Simulation summary

otherwise H-covered Si(001)-(2×1) with SB steps (rebonded), reaction GeCl2(g) → GeCl2* (addition to dangling bonds; the Ge atom bridges the two sites) at two neighbouring rebonded atoms at a step's foot (bare Si and bare Si), lateral cell area of 4.73 nm² / HSE06-D3(BJ)//r2SCAN+rVV10 (remark: not checked against measurements; one of the step's bonds has already formed) / energy of adsorption before reaction, with negative values for bound states: -2.77 eV
α-cristobalite SiO2(101) with 4.9 single silanols per nm², etch step (*O)3SiF + CH3F(g) → (*O)2SiF2 + *OCH3 (CH3F breaking the Si-O back bond), 1.63 nm² cell / RPBE//r2SCAN+rVV10 (remark: not checked against measurements) / energy change on adsorption of the intact reactant (negative if bound): -0.06 eV / energy change on forming the product from the separated reactants: 1.04 eV